compound, symmetry, system, theory, remark, result
beta-Ga2O3, C2/m, +3% [100] uniaxial strain, GFN1-xTB (tight binding), -, "strain energy 3.003 meV/atom; uniaxial stress (+ tensile, − compressive) 2.741 GPa"
orthorhombic BaSi6N8, Imm2, strained +3.6% in shear between [001] and [010], GGA-PBEsol, -, directionally averaged hole effective mass (harmonic mean) 1.765 m_0; strain energy 3.610 meV/atom; shearing stress 2.704 GPa
Mg3ZnO4, C2/m, -, GGA-PBEsol, -, shortest interatomic distance involving Zn 2.134 Å
FePtPdNi, Pmmm, -, GGA-PBE, -, electronic density of states near the Fermi level (within about 0.2 eV) 0.812 states/eV per atom; average v_F 3.113 10⁵ m/s; spin polarisation in the vicinity of the Fermi level -56.54 %; maximum local spin moment 3.068 Bohr magnetons
cubic Pb2AlBiO6, Fm-3m, at 8 GPa, GLLB-SC, doubtful: the differences between the cells may be largely numerical noise or rounding, effective mass of electrons 0.35 m_0
InGaNAs, P3m1, +0.8% biaxial strain in the (0001) plane, GGA-PBEsol, -, electronic density of states near the Fermi level (within about 0.2 eV) 0.323 states/eV per atom; average v_F 4.304 10⁵ m/s; average in-plane stress (tensile positive) 0.683 GPa
HfCoNi2Si4, Pm, +2% uniaxial strain along [100], GGA-PBEsol, -, volume 12.9 Å3/atom
NaLiSO, P3m1, -, GGA-PBE, -, a-axis lattice constant 4.051 Å; unit-cell edge length c 9.643 Å; calculated density 1.890 g/cm³; average nearest-neighbor distance ⟨d_NN⟩ 2.034 Å
orthorhombic PdSn4, Ccce, (100) in-plane biaxial strain of -0.75%, r2SCAN+rVV10, doubtful, electronic density of states near the Fermi level (within about 0.2 eV) 0.323 states/eV per atom
L10 NiAu, -, spin polarisation off, GGA-PBE, -, ΔE relative to the ferromagnetic (FM) start 0.55 meV per Ni atom
ZrSnSe4, -, "atomically thin sheet, in-plane ε_xx = ε_yy = +0.75%", r²SCAN, -, EA 6.21 eV
tetragonal AuCuP, P4/nmm, -, GGA-PBEsol, -, calculated density 10.38 g/cm³; average nearest-neighbor distance ⟨d_NN⟩ 2.348 Å; a-axis lattice constant 4.055 Å; unit-cell edge length c 5.673 Å; average distance from the P site to its first coordination shell 2.210 Å